{"compound": "amorphous InGaZnO4 (cooled at 3 K/ps)", "system": "H atom (of a hydroxyl; nearest O at 0.976 and 2.15 Å; its O has Ga at 1.94 Å (which has 4 O), In at 2.29 Å (5 O), In at 2.59 Å (6 O)) at an O vacancy holding two H (charge +2; as one H on metal and a hydroxyl; the missing O was bonded to 2 In, 1 Ga and 1 Zn; nearest metals Ga at 1.9 Å, Zn at 2.1 Å, In at 2.3 Å, In at 2.5 Å and Zn at 3.3 Å)", "method": "HSE06 on r2SCAN geometries", "remark": "such values missed their lab check, which had only other elements; a learned potential made the glass", "quadrupolar coupling C_Q(²H) [MHz]": 0.266, "quadrupolar asymmetry": 0.06}
{"compound": "a-GaZnO (Ga:Zn = 1:5)", "system": "O atom (bonded to 4 Zn; 3.99 Å from the defect) at interstitial H (charge -1; as a hydroxyl; nearest metals Zn at 2.4 Å, Zn at 2.4 Å, Zn at 2.6 Å, Zn at 2.6 Å and Zn at 3.3 Å)", "method": "LAK on r2SCAN geometries", "remark": "such values missed their lab check; a learned potential made the glass; it may ionize in a larger cell; metals trap two of the electrons, and in HSE06 such forms are almost never as stable as charge +1; includes a lasting rearrangement of the glass", "electric quadrupole coupling constant C_Q of the O-17 nucleus [MHz]": 2.64}
{"compound": "wurtzite Al0.75Sc0.25N with Zn on 12.5% of the cation sites and compensating vacancies on 4.17% of the N sites", "system": "stress-free, one quasi-random Al30Sc12Zn6N46 cell", "method": "r2SCAN+rVV10", "effective coordination number (ECN) of N": 3.8, "average bond distance of N to its bonded neighbors [Å]": 1.933}
{"compound": "(100) surface of HfF₄", "system": "reaction HfCl* + F* + HCl(g) → HfCl2* + HF(g) at a top Hf atom (originally bonded to 6 F), A = 1.52 nm² per surface cell", "method": "HSE06-D3(BJ)//r2SCAN+rVV10", "remark": "not checked against measurements; a state may be metastable", "ligand-uptake reaction energy [eV]": 0.26}
{"compound": "aqueous deprotonation reaction [Y(OH)₂(H₂O)₅]⁺ → [Y(OH)₃(H₂O)₄] + H⁺", "method": "PBE0-D3(BJ)/SMD//B3LYP-D4 with no outer waters and a literature proton hydration energy", "remark": "the same calculation in ωB97M-V/SMD missed its lab check; the method's mean absolute error on like measurements is 4.1 log units", "pK_a at 25 °C": 14.2}
{"compound": "monolayer InSe supported on a monolayer of polar α-phase In₂Se₃", "system": "1×1-on-1×1 heterostructure, misfit strain in the polar layer, its tetrahedral side in contact, its dipole directed toward InSe", "method": "optB86b-vdW", "remark": "not checked against measurements", "calculated band gap [eV]": 0.5}
{"compound": "Si", "system": "substitutional Co impurity (Co_Si), charge -2, spin 3/2, about Td symmetry, nucleus: Si with 4 Si at 2.35 to 2.36 Å, 7.71 Å from the atom with the most spin, mean of 12 alike", "method": "PBEsol on HSE06 geometries", "remark": "sensitive to the k-mesh; the isotropic part lacks core polarization", "isotropic part of the ²⁹Si hyperfine tensor [MHz]": -1.99, "anisotropic HF interaction constant b for ²⁹Si (defined by A∥ = a + 2b) [MHz]": -0.50}
{"compound": "AlN", "system": "missing N atom (v_N), charge -1, atom: N with 4 Al at 1.84 to 1.90 Å, 3.3 Å from the defect", "method": "PBEsol ΔSCF on r2SCAN geometries", "remark": "such values missed their lab check; the ground state's spin is unsure", "N 1s BE shift vs. pristine crystal [eV]": -0.96}
{"compound": "amorphous In-Ga-Zn-O (In:Ga:Zn = 1:1:4)", "system": "O atom (bonded to 2 Ga and 1 Zn; 2.72 Å from the defect) at interstitial H (charge -1; as a hydroxyl; nearest metals Zn at 2.4 Å, Zn at 2.5 Å, Ga at 2.5 Å, Ga at 2.8 Å and In at 3.2 Å)", "method": "DFT (r2SCAN)", "remark": "not checked against measurements; a learned potential made the glass; it may ionize in a larger cell; metals trap two of the electrons, and in HSE06 such forms are almost never as stable as charge +1; includes a lasting rearrangement of the glass; without the cell's charged background, about 0.2 eV higher per unit of positive charge; with the core hole its sign may differ", "O 1s binding energy shift without final-state effects, relative to the O average in the defect-free film [eV]": 0.05, "initial-state contribution to the O 1s binding energy shift, referenced to the same atom with no defect present [eV]": 0.03}
{"compound": "(001) surface of CuCl₂", "system": "ligand transfer Cl* + Zn(C2H5)2 → C2H5* + ZnCl(C2H5), which hands C2H5 to a top Cu atom (originally bonded to 4 Cl), A = 1.67 nm² per surface cell", "method": "RPBE//r2SCAN+rVV10", "remark": "not checked against measurements; a lower magnetic state may exist; its electronic state is in doubt; the product has a lower form", "energy of reaction between the separated reactants and the separated products [eV]": -0.22, "E_des(product) [eV]": -0.13}
{"compound": "gas-phase DEA reaction MoO₂FCl + e⁻ → MoO₂Cl⁻ + F", "method": "ωB97M-V//ωB97X-D3(BJ)", "remark": "not checked against measurements; a ground state's spin is unsure", "thermochemical threshold at 0 K [eV]": 2.91}
{"compound": "amorphous Si3N4 with 4.3 NH2 and 4.3 NH per nm²", "system": "reaction RuO4 → RuO4* (in which the surface's Si-N bond parts) at a full inhibitor layer of butylamine (bound by BuNH2 → C4H11N*; 1.7 per nm²), 1.16 nm² cell, gas at 10 Pa", "method": "transition-state theory on r2SCAN+rVV10", "remark": "not checked against measurements; from a constrained structure, not a true saddle; its edge-sharing tetrahedra may be unusually reactive; one patch of a glass that a learned potential made; the adsorbed precursor is ionized, so this holds only at about one per cell; the final products' energy is unknown; the slab has a lower form; with estimated vibrations", "log₁₀ of the net reaction rate per surface site (s⁻¹) at 150 °C, side reactions ignored": -39.4, "log₁₀ of the net reaction rate per surface site (s⁻¹) at 250 °C, side reactions ignored": -29.8, "log₁₀ of the net reaction rate per surface site (s⁻¹) at 350 °C, side reactions ignored": -24.6}
{"compound": "α-quartz SiO2", "space_group": "P3221", "system": "As on Si's site next to F on O's site, charge +1, spin 1/2, about C1 symmetry, nucleus: Si with 4 O at 1.59 to 1.67 Å, 3.02 Å from the atom with the most spin", "method": "DD-PBE0 on HSE06 geometries", "remark": "this charge is never the stable one", "Voronoi spin population of the atom [electrons]": 0.000}
{"compound": "NbO", "space_group": "Pm-3m", "system": "r2SCAN structure", "method": "LAK + Boltzmann transport with a constant mean free path", "remark": "the same calculation in r2SCAN missed its lab check; the mean Hall coefficient's sign depends on the scattering that is assumed", "normal Hall coefficient at 295 K (low field, negative for n-type conduction) [×10⁻¹⁰ m³/C]": -0.721}
{"compound": "pair of neutral Ti and Xe atoms in vacuum", "system": "energies in the center-of-mass system, collision at zero impact parameter, lowest state found", "method": "scalar-relativistic LDA", "remark": "not checked against measurements", "r_min at 1 eV [Å]": 2.255, "r_min at 3 eV [Å]": 2.047, "r_min at 10 eV [Å]": 1.760, "r_min at 30 eV [Å]": 1.474, "r_min at 100 eV [Å]": 1.150, "r_min at 300 eV [Å]": 0.873}
{"compound": "bare (110) face of tungsten", "system": "reaction HfCp2Me2 → Hf(C5H5)2Me* + Me* (HfCp2Me2 = bis(cyclopentadienyl)dimethylhafnium) at a full inhibitor layer of trimethoxy(propyl)silane (bound by Si(nPr)(OMe)3 → SiC5H13O2* + CH2O* + ½ H2; 2.0 per nm²), 1.48 nm² supercell, gas pressure 10 Pa", "method": "transition-state theory on rev-vdW-DF2//r2SCAN+rVV10", "remark": "not checked against measurements; a product has no bond to the surface, and might desorb; an unconfirmed saddle; the inhibitors move aside, over an unknown barrier; the product can fall back, so it assumes a further step that takes 1 s; with estimated vibrations", "log₁₀ of the net reaction rate per surface site (s⁻¹) at 150 °C, side reactions ignored": -15.5, "log₁₀ of the net reaction rate per surface site (s⁻¹) at 250 °C, side reactions ignored": -15.3, "log₁₀ of the net reaction rate per surface site (s⁻¹) at 350 °C, side reactions ignored": -15.4}